Calculated properties

| Compound | Case | Method | Remark | E_f(O_Si) referenced to H2O(g) − H2(g) and solid Si [eV] | Segregation energy ΔE_seg referenced to a like site 5.0 Å beneath the surface (negative values favour this site) [eV] |
|---|---|---|---|---|---|
| single O-for-Si substitution in the terminating Ni/Si plane of NiSi(010) | axes b < a < c, O relaxes off the site | r2SCAN+rVV10 on rescaled rev-vdW-DF2 geometries | the same calculation in rev-vdW-DF2 missed its lab check on pure metals; a host atom moved far off its site | 0.74 | -2.43 |